Compound & Space group & Case & Method & Remark & Result \\
\hline
Si-rich hydrogenated amorphous silicon nitride (a-SiN:H, 13 at.% H, Si$_{52}$N$_{56}$H$_{16}$ supercell) & - & reaction Si-Si + HF → Si-F + H-Si of one molecule with one Si-Si bond, bond with min. E$_{TS}$ among those tested & r2SCAN on r2SCAN+rVV10 geometries & barely checked against measurements; the glass is a bond-switching model; probably about 0.2 eV too low, to judge by coupled cluster on molecules & activation barrier (from the molecule's lowest state beside the bond) 0.94 eV \\
F–F pair (neutral atoms, isolated) & - & head-on approach along the lowest potential curve found, at the stated c.m. energy & scalar-relativistic MP2 & not checked against measurements; less sure, as one determinant describes the pair poorly & distance of closest approach (at 300 eV) 0.4479 Å \\
addition MoO$_{2}$I$_{2}$(g) + BH$_{3}$(g) → MoH(O)(BH$_{2}$O)I$_{2}$(g) & - & - & transition-state theory with Eckart tunneling on r2SCAN-D4//ωB97X-D3(BJ) & not checked against measurements; in ωB97M-V at 300 °C it's limited by collisions, so only an upper bound; one step's saddle wasn't found in DFT; overstated, as the saddle lies below the reactants; may be far slower at low pressure & log10 of the rate constant in cm³ molecule⁻¹ s⁻¹ (100 °C, high-pressure limit) -9.2; log10 of the rate constant in cm³ molecule⁻¹ s⁻¹ (200 °C, high-pressure limit) -9.2; log10 of the rate constant in cm³ molecule⁻¹ s⁻¹ (300 °C, high-pressure limit) -9.2; log10 of the rate constant in cm³ molecule⁻¹ s⁻¹ (400 °C, high-pressure limit) -9.3 \\
low-density amorphous InGaZnO$_{4}$ (5.24 g/cm³) with one O atom replaced by Cl & - & oxygen position formerly bound to one gallium (1.82 Å) and two indium atoms (2.15, 2.19 Å) & r2SCAN meta-GGA & a learned potential made the glass; not checked against measurements; one site in one model; in a larger cell the conduction band may take its electrons; includes a lasting rearrangement of the glass & transition level below conduction band (+1/-1) -0.61 eV \\
OH-terminated amorphous Ta$_{2}$O$_{5}$ (4.7 OH nm⁻²) & - & MoO2Cl2 adsorbed on a full inhibitor layer of butylphosphonic acid (bound by BuPO3H2 + OH* → PC4H10O3* + H2O; 4.7 per nm²), less one molecule per cell,, 10 Pa gas pressure, 1.27 nm² cell & transition-state theory on r2SCAN+rVV10 & not checked against measurements; one patch of a glass that a learned potential made; the reference layer relaxed to a lower form; the slab has a lower form; with estimated vibrations & log10 of the equilibrium fractional coverage by the intact molecule, ignoring reactions (400 °C) -4.7 \\
NbAl3 & I4/mmm & (112) surface, axes: 3.8 × 3.8 × 8.6 Å & optB88-vdW//rev-vdW-DF2 & not checked against measurements & work function 4.44 eV \\
RuAl & Pm$\bar{3}$m & randomly distributed H interstitials, defect-to-lattice-site ratio 6.1:100 & DFT (PBEsol) & - & density of states at the Fermi level 0.71 states/(eV atom) \\
germanium-doped Hf$_{0.5}$Zr$_{0.5}$O$_{2}$ in the polar Pca2_1 phase, Ge on 6.25% of cation sites & - & film orientation (001), -1% biaxial strain, Hf$_{15}$Zr$_{15}$Ge$_{2}$O$_{64}$ simulation cell, one quasi-random structure & r2SCAN+rVV10 & - & density 8.208 g/cm³; effective polar phonon frequency 309 cm-1 \\
bare, unpassivated NiSi(010) (space group No. 62, Pnma setting, b shortest) & - & F atom (in F3S; bonded to S; one of 3 alike) of reacted SF6 (split into F3S (on Ni) and 3 × F (on Si)), coverage 0.89 × 10¹⁴ cm⁻² & r2SCAN on r2SCAN+rVV10 geometries & the thin slab distorts; the surface is metastable, as it has a lower form; other products may be lower & Bader charge of F (ground state) -0.65 e; Bader charge of F (with the core hole, counting its charge) 0.01 e; adsorbate's gain of Bader electrons with the core hole (which overstates the charge transfer) 0.85; range of the initial-state F 1s shifts over the like atoms (highest less lowest) 0.19 eV \\
OH-terminated amorphous HfO$_{2}$ (6.7 OH nm⁻²) & - & reaction Ta(NMe2)5 → Ta(NMe2)4* + NMe2* (with one of the surface's OH pulled off it and onto the Ta, so that the unit has no bond to the surface; Ta(NMe2)5 = pentakis(dimethylamido)tantalum), slab cell with a surface area of 1.19 nm² & rev-vdW-DF2//r2SCAN+rVV10 & r2SCAN+rVV10 missed its lab check on barriers; one patch of a glass that a learned potential made & transition-state energy (relative to the separated reactants) 0.11 eV \\
TiCp2Cl2 adsorbed on bare Cu(111) & - & coverage 1.14 × 10¹⁴ cm⁻², molecular state & rev-vdW-DF2 & - & shortest bond from adsorbate Cl to surface Cu 2.55 Å \\
freestanding (011)-oriented nonpolar Pbcn Hf$_{0.5}$Zr$_{0.5}$O$_{2}$ thin film with a thickness of 8 cation layers & - & hkl relative to a 4.9 Å × 5.7 Å × 5.2 Å cell, alternating Hf and Zr cation planes, unpassivated & r2SCAN+rVV10 & this method missed its lab check & change from the bulk in the spacing between cation layers 1 and 2 (counted from the face with the higher vacuum level) -19.5 %; change from the bulk in the spacing between cation layers 2 and 3 (counted from the face with the higher vacuum level) 3.1 %; change from the bulk in the spacing between cation layers 3 and 4 (counted from the face with the higher vacuum level) 3.3 %; change from the bulk in the spacing between cation layers 4 and 5 (counted from the face with the higher vacuum level) -4.4 %; change from the bulk in the spacing between cation layers 5 and 6 (counted from the face with the higher vacuum level) 3.8 %; change from the bulk in the spacing between cation layers 6 and 7 (counted from the face with the higher vacuum level) 1.7 % \\